{"formula": "BaSrSnTiO6", "sg": "F-43m", "xc": "PBEsol", "remark": "doubtful: the cell and its end members may not have kept one structure", "ΔE_mix vs. Fm-3m Ba2SnTiO6 and Fm-3m Sr2SnTiO6 [meV/atom]": 4.017}